First-principles data

1. clean W(110), surface W atom (bonded to 10 W, and to 2 F of the adsorbate; 0.1 Å above the adsorbate-free surface's top heavy atom; one of 2 alike) beside reacted SF4 (split into S (on W) and 4 × F (on W)), adsorption density 0.88 nm⁻²: r2SCAN ΔSCF on r2SCAN+rVV10 geometries (remark: its lab check passed, but had no case like this; other products may be lower) EB(W 4f7/2) (EF = 0, calibrated to one experimental line) 31.52 eV, ΔBE(W 4f7/2) vs. the substrate peak 0.13 eV, initial-state part of BE(W 4f7/2) − BE(substrate W 4f7/2) 0.30 eV, W 4f7/2 final-state shift vs. the substrate line -0.17 eV